DFT results

| Crystal | Space group | Case | Theory | Remark | Result |
|---|---|---|---|---|---|
| Zr4HfAlN6 | C2/m | +0.5% biaxial strain in the (001) plane | MVS | - | density of states within about 0.4 eV of the Fermi level 0.249 states/eV per atom |
| purple plague (AuAl₂) | - | [110] axis strained by +2%, remaining dimensions unchanged | HSE06 hybrid DFT | - | density of states within about 0.2 eV of the Fermi level 0.260 states/eV per atom; mean Fermi velocity 12.70 10⁵ m/s |
| tetragonal Ni₆PdCo | P4/mmm | - | r2SCAN-L | - | density of states within about 0.2 eV of the Fermi level 1.204 states/eV per atom; spin polarisation near the Fermi level -75.18 %; largest spin moment on one atom 1.829 μB |
| orthorhombic Mn₄FeNi₃ | Pmmm | - | PBEsol+DMFT | - | theoretical band gap 0.00 eV |
| trigonal TiCo₂NiSi₅ | P3m1 | - | DFT-LDA | - | density of states within about 0.2 eV of the Fermi level 0.442 states/eV per atom |
| tetragonal ScTiRu₆B | P4₂/mmc | - | SevenNet-0 (machine-learned potential) | - | shear modulus (Hill average) 29.66 GPa; Young's modulus (Hill average) 85.21 GPa; highest zone-centre vibration of the computed cell 557.8 cm⁻¹; energy relative to the F-43m order -7.913 meV/atom; Poisson's ratio (Hill average) 0.437; longitudinal speed of sound in a polycrystal 5.379 km/s |
| rhombohedral ordered Mg₀.₂₅Hg₀.₅Zn₀.₂₅Te | R3m | - | DFT-LDA | doubtful: it includes the strain energy of another functional's geometry | energy of formation -0.26 eV per atom |
| Ag2ZnSnS4 | P-42c | - | MACE-MPA-0 (machine-learned potential) | - | elastic constant C44 24.10 GPa; Poisson's ratio (Hill average) 0.365; longitudinal speed of sound in a polycrystal 3.910 km/s; transverse speed of sound in a polycrystal 1.802 km/s; elastic Debye temperature 210.6 K |